Computed values

crystal & space group & functional & result & lab value \\
\hline
potassium silver chloride (KAg$_5$Cl$_6$) & C2/m & DFT-r2SCAN & potassium electric field gradient (V$_{zz}$) 0.30 ×10²¹ V/m²; η$_Q$(K) 0.22; abs(C$_Q$) for K 0.440 MHz; max. NQR freq. (K) 0.222 MHz & - \\
Ti2Ge & P-62m & DFT-r2SCAN & ρλ along the worst axis 58.9 ×10⁻¹⁶ Ω m² & - \\
yttrium magnesium gold silicide (Y$_2$MgAu$_4$Si$_3$) & P$\bar{4}$m2 & DFT-r2SCAN & volume per atom 19.0 Å^3/atom & - \\
intermetallic CuAu$_2$Al$_2$ & Pmmn & DFT-r2SCAN & position of the reflectivity dip 440 nm; reflectance at the dip 42 % & - \\
calcium zinc germanide (CaZnGe) & P6$_3$/mmc & DFT-r2SCAN & G 46.2 GPa; tensile modulus 109 GPa; ν 0.18; density 4.56 g/cm³; bulk modulus B 52.2 GPa; universal anisotropy index A^U 0.70 & - \\
intermetallic HfPdCu$_2$ & Pmmn & DFT-r2SCAN & nearest-neighbour spacing d(Cu–Cu) 2.63 Å; closest Pd–Cu contact distance 2.64 Å; closest Hf–Pd contact distance 2.70 Å & - \\
Ca2Ag5Zn2 & P4/mmm & DFT-r2SCAN & unscreened Drude plasma frequency ħω_p 6.02 eV; minimum unscreened plasma energy over polarizations 4.80 eV; lowest-energy plasmon 8.72 eV; localized surface plasmon resonance quality factor −ε$_1$/ε$_2$ at 633 nm 2.1; solar-weighted absorptance of an optically thick sample 18 %; daylight transmission at 10 nm thickness 40 % & - \\
tetragonal YNbO$_4$ & - & GW (G₀W₀@r2SCAN) & computed band-gap energy 6.01 eV & YNbO4 (C2/c): optical gap = 4.3 eV (luminescence excitation spectrum) \\
intermetallic TaAgAl$_2$ & P4/mmm & DFT-r2SCAN & Re(ε) at 633 nm -0.81; imaginary part of the dielectric function at 633 nm 18 & - \\
lithium magnesium gallium fluoride (LiMgGaF$_6$) & P4$_2$nm & DFT-r2SCAN & closest Ga–F contact distance 1.89 Å; closest Mg–F contact distance 1.98 Å; closest Li–F contact distance 2.01 Å & - \\
zirconium cobalt nitride (Zr$_6$Co$_2$N) & P2$_1$/c & DFT-r2SCAN & cobalt electric field gradient (V$_{zz}$) 5.57 ×10²¹ V/m²; η$_Q$(Co) 0.13; abs(C$_Q$) for Co 56.6 MHz; max. NQR freq. (Co) 12.1 MHz; nitrogen electric field gradient (V$_{zz}$) -0.85 ×10²¹ V/m²; η$_Q$(N) 0.53 & - \\
Ca2Pd5Al2Sn & P4/mbm & DFT-r2SCAN & average Ca Bader charge 1.39 e; average Pd Bader charge -1.28 e; average Al Bader charge 1.64 e; average Sn Bader charge 0.34 e & - \\